Calculated properties

HgSSeZn (Cc)
functional: MACE-MPA-0 (machine-learned potential)
cell volume per atom: 25.1 Å³ per atom

Ta3Cr (Pm-3n), on the lattice of Mo3Cr
functional: LDA
total magnetic moment per atom: 0.00 μB/atom

rock-salt HfN (Fm-3m), +5.4% shear strain between [110] and [001]
functional: optB88-vdW
remark: doubtful
E_strained − E_unstrained: 12.13 meV atom⁻¹

In4Al2PSb5 (P3m1)
functional: GGA-PBEsol
modulus of rigidity (Hill average): 22.93 GPa
VRH Young's modulus: 59.42 GPa
elastic stiffness constant C11: 80.94 GPa
elastic stiffness constant C12: 36.22 GPa
elastic stiffness constant C13: 25.95 GPa
elastic stiffness constant C33: 99.01 GPa